DFT results

Q: What does HSE06 (relaxed in HSE06) give for oxygen vacancy in amorphous mixed Ga–Zn oxide, metal ratio Ga:Zn = 1:5 (remark: a learned potential made the glass; not checked against measurements)?
A: The standard deviation over samples of the barrier to long-range migration out of the deepest site, charge state +2 is 0.12 eV.

Task: estimate the DFT-r2SCAN result for H at an interstitial site in amorphous In-Ga-Zn oxide (In:Ga:Zn = 1:3:2 at. ratio) (remark: a learned potential made the glass; the activation energy is too high, to judge by measurements).
Answer: standard deviation over samples of the barrier to long-range migration out of the deepest site, charge state +1 0.14 eV

Q: What does DFT-HSE06 give for H interstitial in amorphous In-Ga-O (In:Ga = 1:2) (remark: a learned potential made the glass; the activation energy is too high, to judge by measurements)?
A: The standard deviation over samples of the barrier to long-range migration out of the deepest site, charge state +1 is 0.18 eV.

Q: What does HSE06 (relaxed in HSE06) give for O-site vacancy in the amorphous phase of In2O3 (remark: a learned potential made the glass; not checked against measurements; some of HISS's saddles weren't converged)?
A: The standard deviation over samples of the barrier to long-range migration out of the deepest site, charge state +2 is 0.17 eV.